Calculated properties

At the r²SCAN+rVV10 level, the (0 0 1) surface of CsN3O3Pa2Th (C2/m, No. 12) (remark: may be polar) shows a surface energy per unit area of 0.83 J m⁻².
According to r²SCAN+rVV10, the (11-21) surface of Be4TeSe3 (P3m1) (remark: may be polar) has a surface energy per unit area of 0.60 J m⁻².
According to r²SCAN, the (30-31) surface of Au11Ba3Pt4 (P-62m, No. 189) has a surface energy per unit area of 0.94 J m⁻².
According to r²SCAN, the (01-12) surface of HfTi2VO6 (R3) has a surface energy per unit area of 1.40 J m⁻².
At the r²SCAN+rVV10 level, the (0 0 1) surface of InLaSe (P4/nmm, No. 129) shows a surface energy per unit area of 0.62 J m⁻².
According to r²SCAN, the (21-30) surface of niobium arsenide (P-6m2, No. 187) has a surface energy per unit area of 2.11 J m⁻².
At the r²SCAN level, the (20-1) surface of Ir2Ga (P2/m) shows a surface energy per unit area of 1.77 J m⁻².
According to r²SCAN, the (0001) surface of CsLaAu2As2 (P63/mmc) (another cut) (remark: may be polar) has a surface energy per unit area of 0.67 J m⁻².